Calculated properties

compound  symmetry  method  remark  highest Γ phonon frequency (with NAC) [cm⁻¹]
MgFe2O4  Imma  PBE+D3  D3 may have made this false; the same as without the splitting, since it is a metal in PBE+D3  623
double perovskite Ba2MgWO6  Fm-3m, cubic  PBE+U  -  782
orthorhombic WTe2  -  LDA  the same as without the splitting, since it is a metal in LDA  239
tetragonal Na3PS4  P-421c  BLYP  -  514